DFT results

When Br₂CeCl₂ [P2/c] is calculated with r²SCAN+rVV10, the ΔEf is -1.96 eV per atom.
We ran r2SCAN meta-GGA on barium ruthenium rhodium germanide (BaRuRhGe₂) [I4̄m2] and found that its V/N is 21.1 Å^3/atom.
We ran r2SCAN meta-GGA on nickel zirconium nitride (NiZr₆N₄) [Cmcm] and found that its intensity reflection coefficient at 450 nm is 46 %, its intensity reflection coefficient at 550 nm is 56 %, its intensity reflection coefficient at 633 nm is 60 % and its intensity reflection coefficient at 650 nm is 60 %.
When the Ba-Ca-Pd compound BaCa₃Pd [I4mm] is calculated with r²SCAN+rVV10, the intensity reflection coefficient at 450 nm is 47 %, the intensity reflection coefficient at 550 nm is 61 %, the intensity reflection coefficient at 633 nm is 63 % and the intensity reflection coefficient at 650 nm is 64 %.
When Rb2B4O7 [P-1] is calculated with r2SCAN meta-GGA, the elastic tensor component C11 is 85.1 GPa, the elastic tensor component C12 is 41.7 GPa, the elastic tensor component C13 is 25.6 GPa, the elastic tensor component C22 is 67.5 GPa, the elastic tensor component C23 is 19.6 GPa and the elastic tensor component C33 is 122 GPa.
We ran r2SCAN meta-GGA on the Cr-Mn-Al compound CrMnAl₂ [P4mm] and found that its bulk modulus K is 94 GPa.
When Mg3InTe4 [I-42m] is calculated with r²SCAN+rVV10, the EF-referenced center of mass of the occupied Te 5p partial DOS is -3.52 eV.
When the La-Pd-Zn-Sn compound La₂Pd₃Zn₄Sn [P4̄m2] is calculated with r2SCAN meta-GGA, the 400–700 nm absorption cross section per volume of a sphere in water in the small-particle limit is 22 μm²/μm³ and the 700–1350 nm absorption cross section per volume of a sphere in water in the small-particle limit is 5.3 μm²/μm³.